Formula; Space group; Case; Theory; Remark; Result
Al3AsGa3P5; P1; -; rVV10; -; calculated band gap E_g 1.51 eV
AlBaFGe; P4/nmm; -; GGA-PBEsol; -; atomic volume 21.5 Å3/atom
Co2NiPd6; Fmmm; (010) face, t_film = 11.1 Å; HSE06; doubtful: the cells may be in different spin or electronic states, so their differences needn't come from the stated change; magnetization M 0.84 Bohr magnetons per atom
gallium monoxide; Immm; -; r²SCAN; -; calculated smallest direct gap 2.415 eV
AlLiO6Pb2; R3; neutral vacant Pb site (site 1 of 2), 40-atom host supercell, chemical potentials taken from the elemental phases; GGA-PBEsol; -; formation energy 8.30 eV
GeO5Sr3; P-43m; Al dopant on a Ge site, site fraction 1/4; GGA-PBEsol; -; "total magnetic moment per cell 1 μB; highest spin magnetic moment among all atomic sites 0.228 μB"
Cd4Se3Te; Pm; neutral vacant Se site (site 3 of 3), simulation box of 32 atoms; r²SCAN; -; "average outward displacement of the defect's nearest neighbors -0.140 Å; maximum host-atom displacement 0.935 Å"
FPb3Sr5; Fmmm; In dopant on a Pb site (9-fold site), site fraction 1/12; r²SCAN; -; energy of substitution 0.56 eV
CdGeTeO6; P312; (11-20) surface, 5.1 Å film; r2SCAN+rVV10; -; electron affinity 6.12 eV
AuC2SiTa4; P-6m2; neutral vacant Au site, simulation box of 32 atoms; GGA-PBEsol; -; near-Fermi-level density of states (DOS, window half-width ≈ 0.4 eV) 0.468 states/eV per atom
Ca2RhZn3; -; film, in (10-10) orientation,, about 9 Å thick, orientation given in the ordered crystal's axes, with strontium in place of the outermost calcium; GGA-PBEsol; -; "mean NN distance 2.734 Å; height difference Δz between the highest and lowest atoms 8.336 Å; substituent–host nearest-neighbor distance in the film 3.145 Å"
vanadyl molybdate; P4/n; Cr dopant on a vanadium site, site fraction 1/4; r2SCAN+rVV10; -; "a 6.562 Å; c 4.026 Å; change in average atomic volume -2.118 %"
Ge4NiPd2; R-3m; -; HSE06; doubtful: it includes the strain energy of another functional's geometry; E_form -0.29 eV per atom
B2CCeCo2; I4/mmm; -; SG4; -; near-Fermi-level density of states (DOS, window half-width ≈ 0.4 eV) 0.812 states/eV per atom
Au2CaSr2; P4/mbm; -; r²SCAN; -; near-Fermi-level density of states (DOS, window half-width ≈ 0.2 eV) 0.601 states/eV per atom
In2Mg2SrZn2; R-3m; -; GGA-PBEsol; -; "C33 69.64 GPa; C44 27.34 GPa; isotropic Poisson ratio (VRH) 0.209; longitudinal wave velocity of the polycrystalline aggregate 4.162 km/s; isotropic aggregate V_S 2.525 km/s; Debye temperature derived from elastic moduli 289.7 K"